Calculated properties

Br3 H3 Pd1 Rb2 (P31m)
functional: r²SCAN
magnetic moment per atom: 0.00 μB/atom

Ag1 Ga1 Se1 Te1 (Pna21)
functional: r²SCAN+rVV10
magnetic moment per atom: 0.00 μB/atom

Al1 Br4 K1 (Pnna)
functional: r²SCAN
magnetic moment per atom: 0.00 μB/atom

RhSn (Pnma)
functional: r²SCAN
magnetic moment per atom: 0.00 μB/atom

Sb1 Zr2 (I4/mmm)
functional: r²SCAN
magnetic moment per atom: 0.00 μB/atom

Al1 K1 O8 S2 (P-3)
functional: r²SCAN
magnetic moment per atom: 0.00 μB/atom

Ca1 F1 Ni1 P1 (P4/nmm)
functional: r²SCAN
magnetic moment per atom: 0.00 μB/atom

Cs3 Nb1 O4 (I-43m)
functional: PBEsol
magnetic moment per atom: 0.00 μB/atom

BaIrP (P213)
functional: r²SCAN+rVV10
magnetic moment per atom: 0.00 μB/atom

O1 Zn1
functional: r²SCAN
magnetic moment per atom: 0.00 μB/atom
experiment: O1 Zn1 (P63mc): saturation moment per atom 0.0045 μB (298 K, defect-induced magnetism, 480 nm thick film, maximum versus thickness; bulk is diamagnetic, SQUID magnetometry)

B2 Bi1 F1 O4 (P32)
functional: HSE06
magnetic moment per atom: 0.00 μB/atom

Ba1 H1 Sb1 Sn1 (R3m)
functional: HSE06
magnetic moment per atom: 0.00 μB/atom

F3 La1 (P63cm)
functional: r²SCAN
magnetic moment per atom: 0.00 μB/atom

Te3 Tl4 (I-43d)
functional: r²SCAN+rVV10
magnetic moment per atom: 0.00 μB/atom

NaAl(CO3)2 (R-3)
functional: r²SCAN
magnetic moment per atom: 0.00 μB/atom

MoAl5 (C2/m)
functional: r²SCAN
magnetic moment per atom: 0.00 μB/atom